First-principles data

Compound	Case	Functional	Remark	Result
layered hexagonal AlN doped with 45.8 cat% Sc, held flat	fully relaxed Al26Sc22N48 supercell, one special quasi-random structure	r2SCAN+rVV10	the same calculation in HSE06 missed its lab check	theoretical band gap (counting any defect levels) 1.56 eV
Nd-doped anatase TiO2 with 2 Nd substituting for Ti and 1 oxygen vacancy per 16 formula units	lowest-energy config. found, stress σ = 0, s.g. P1	DFT-LDA	not checked against measurements; 4f levels left out	theoretical band gap 2.07 eV
Mg-doped anatase TiO2 with 1 Mg substituting for Ti and 1 oxygen vacancy per 12 formula units	lowest-energy config. found, stress σ = 0, s.g. P1	DD-PBE0 on r2SCAN+rVV10 geometries	not checked against measurements	theoretical band gap 4.15 eV
charge-compensated Y-doped tetragonal ZrO2 (P42/nmc) with Y on 12.5% of cation sites and vacancies on 3.12% of O sites	polar-phase (111) in-plane lattice, ε∥ = -2%, this phase in its lowest-energy epitaxial orientation, single quasirandom Zr28Y4O62 supercell	HSE06 on r2SCAN+rVV10 geometries	not checked against measurements	theoretical band gap (counting any defect levels) 5.55 eV
polar orthorhombic Hf0.5Zr0.5O2 (space group 29) with cation-site Ga at 6.25% and compensating O vacancies on 1.56% of the O sublattice	(001) film, in-plane biaxial strain +1%, a single quasi-random Hf15Zr15Ga2O63 configuration	DFT (PBEsol)	not checked against measurements	theoretical band gap (counting any defect levels) 3.52 eV
polar orthorhombic HfO2 (space group 29) with cation-site Dy at 18.8% and compensating O vacancies on 4.69% of the O sublattice	fully relaxed Hf26Dy6O61 supercell, one special quasi-random structure	r2SCAN+rVV10	not checked against measurements; the polar phase is strongly distorted; 4f levels left out	theoretical band gap (counting any defect levels) 4.37 eV
wurtzite AlN with Lu on 33.3% of the cation sites	(0001) film at +2% biaxial strain, one quasi-random Al32Lu16N48 cell, lowest unconstrained path found for polarization reversal in 48 formula units	HSE06 on r2SCAN+rVV10 geometries	-	theoretical band gap (at the transition state) 3.67 eV
wurtzite GaN with substitutional Ca on 12.5% of cations, charge-compensated by N vacancies on 4.17% of the N sublattice	fully relaxed Ga42Ca6N46 supercell, one special quasi-random structure	HSE06 hybrid DFT	this method missed its lab check	theoretical band gap (counting any defect levels) 1.23 eV
zb-GaN:Si with Si on 12.5% of cation sites and compensating cation vacancies on 4.17%	fully relaxed Ga40Si6N48 supercell, one special quasi-random structure	r2SCAN+rVV10	the same calculation in HSE06 missed its lab check	theoretical band gap (counting any defect levels) 1.59 eV
B-substituted wurtzite GaN (8.33% cation-site substitution)	(0001) film, in-plane biaxial strain -2%, a single quasi-random Ga44B4N48 configuration	DFT-LDA	the same calculation in HSE06 missed its lab check	theoretical band gap (counting any defect levels) 2.39 eV
Mg-doped ZnO in the planar-constrained layered hexagonal phase (25% cation substitution, dopants sequentially filling neighboring (0001) planes)	unstrained Zn36Mg12O48 supercell	HSE06 on r2SCAN+rVV10 geometries	this method missed its lab check	theoretical band gap (counting any defect levels) 2.87 eV
Pbcn-phase HfO2 with Lu and Nb substituting 12.5% and 12.5% of the cations, respectively	fully relaxed Hf24Lu4Nb4O64 supercell, one special quasi-random structure	DFT (PBEsol)	not checked against measurements	theoretical band gap (counting any defect levels) 3.53 eV